Calculations on [WO2Cl2(H2O)2] (solvent: water) (singlet octahedral complex) with ωB97M-V/SMD//B3LYP-D4 with 12 explicit outer waters yield a total charge on the outer waters from IAO population analysis of 0.21 e.
With r2SCAN meta-GGA, we obtain for an O atom (bonded to 2 In and 1 Ga; 2.98 Å from the defect) at interstitial H (charge -1; as H on metal; nearest metals Zn at 1.8 Å, In at 1.9 Å, In at 2.8 Å, Ga at 2.8 Å and In at 3.1 Å) in low-density a-InGaZnO4 (ρ = 5.24 g/cm³) (remark: not checked against measurements; a learned potential made the glass; usually not the lowest form at this charge; without the cell's charged background, about 0.2 eV higher per unit of positive charge; with the core hole its sign may differ) an initial-state ΔBE(O 1s) vs. the O mean in the defect-free film of -0.42 eV and an initial-state O 1s core-level binding energy shift relative to the same atom in the defect-free structure of 0.27 eV.